reaction Ti(HN(CH3)2)(N(CH3)2)2CpN* → Ti(N(CH3)2)2CpN* + HN(CH3)2* on N/Ti-terminated TiN(100) | rev-vdW-DF2 (remark: this method puts whole depositions too far uphill) | Δ_rE for separately adsorbed species: -1.25 eV
bare MgO(100), ligand transfer O* + MoF6 → O-MoF5* + F*, which hands F to a top Mg atom (originally bonded to 5 O), 1.41 nm² cell | HSE06-D3(BJ)//r2SCAN+rVV10 (remark: not checked against measurements; includes a rearrangement of the surface; its electronic state is in doubt; the path was followed in a higher electronic state) | E(product) − E(separated reactants): -0.87 eV
hydroxylated (101) surface of α-cristobalite SiO2, 4.9 OH nm⁻², all single silanols, reaction O-H* + Co(iPr-amd)2 → O-Co(iPr-amd)* + HiPr-amd (first ligand exchange; iPr-amd = N,N'-diisopropylacetamidinato), cell cross-section 1.63 nm² parallel to the surface | HSE06-D3(BJ)//r2SCAN+rVV10 (remark: not checked against measurements) | energy change on going from the separated reactants to the separated products: -0.58 eV | E(adsorbed products) − E(separated reactants), before desorption: -1.97 eV | desorption energy of the gaseous product: 1.39 eV
bare ZnS(110) of the F4̄3m zinc-blende polymorph, etch step HF(g) → F (on 1 Zn) + H (on 1 S), with the surface's Zn-S parted (HF splitting its H-F bond, starting over Zn and S), simulation cell with a 1.22 nm² cross-section parallel to the surface | rev-vdW-DF2//r2SCAN+rVV10 (remark: not checked against measurements; the product is barely a minimum) | E(product) − E(separated reactants): 0.32 eV
pristine Pt(111) surface, reaction Ti(NMe2)4 → Ti(NMe2)3* + NMe2* (dissociative adsorption), cell cross-section 1.07 nm² parallel to the surface | rev-vdW-DF2//r2SCAN+rVV10 (remark: not checked against measurements; its electronic state is in doubt; other bonds change too) | energy of the product relative to the separated reactants: -2.24 eV
*PH3 → *PH2 + *H over Rh(100) | RPBE//rev-vdW-DF2 (remark: not checked against measurements) | Δ_rE for separately adsorbed species: -0.75 eV
the reaction CH3C(CH3)CH3* → CH3C(CH2)CH3* + H* on Al/Ru-terminated RuAl(110) | RPBE//rev-vdW-DF2 (remark: not checked against measurements) | Δ_rE for separately adsorbed species: -0.79 eV
fluorinated ZnO(10-10) in the wurtzite structure, 11.9×10¹⁴ F/cm², ligand transfer F* + MoO2Cl2 → Cl* + MoO2FCl, which hands Cl to a top Zn atom (originally bonded to 4 F and 1 O), simulation cell with a 1.34 nm² cross-section parallel to the surface | ωB97M-V//r2SCAN+rVV10 (remark: not checked against measurements; other bonds change too; the surface is metastable, as it has a lower form) | reaction energy from the deepest bound state found to the separated products: 1.05 eV